Y5BiS4 [No. 12] | r²SCAN | reflectance at 450 nm 24 % | reflectance at 550 nm 24 % | reflectance at 633 nm 43 % | reflectance at 650 nm 47 %
Pd4ZnAl3 [No. 166] | r²SCAN | reflectance at 450 nm 20 % | reflectance at 550 nm 63 % | reflectance at 633 nm 87 % | reflectance at 650 nm 89 %
Y3PdAu2In3 [No. 189] | r²SCAN | reflectance at 450 nm 48 % | reflectance at 550 nm 54 % | reflectance at 633 nm 53 % | reflectance at 650 nm 54 %
TaRh6Ga5 [Cmmm] | r²SCAN | reflectance at 450 nm 50 % | reflectance at 550 nm 49 % | reflectance at 633 nm 47 % | reflectance at 650 nm 47 %
LaRhGa4Ge2 [No. 123] | r²SCAN | reflectance at 450 nm 54 % | reflectance at 550 nm 55 % | reflectance at 633 nm 60 % | reflectance at 650 nm 60 %
Pd3InBi2 [Cmcm] | r²SCAN | reflectance at 450 nm 58 % | reflectance at 550 nm 67 % | reflectance at 633 nm 71 % | reflectance at 650 nm 72 %
Sc2Pd2Ga [No. 15] | r²SCAN | reflectance at 450 nm 41 % | reflectance at 550 nm 49 % | reflectance at 633 nm 57 % | reflectance at 650 nm 58 %
Y8Ge3Te4Se [R-3m] | r²SCAN+rVV10 | reflectance at 450 nm 32 % | reflectance at 550 nm 33 % | reflectance at 633 nm 37 % | reflectance at 650 nm 37 %
Pd3Ag8 [No. 12] | r²SCAN | reflectance at 450 nm 51 % | reflectance at 550 nm 57 % | reflectance at 633 nm 61 % | reflectance at 650 nm 62 %
Zr2Pt2In [No. 127] | r²SCAN | reflectance at 450 nm 51 % | reflectance at 550 nm 53 % | reflectance at 633 nm 52 % | reflectance at 650 nm 52 %
La2Pt4Ga3Bi [No. 115] | r²SCAN | reflectance at 450 nm 42 % | reflectance at 550 nm 52 % | reflectance at 633 nm 61 % | reflectance at 650 nm 63 %
MgCu5Ga2 [No. 123] | r²SCAN | reflectance at 450 nm 53 % | reflectance at 550 nm 40 % | reflectance at 633 nm 46 % | reflectance at 650 nm 60 %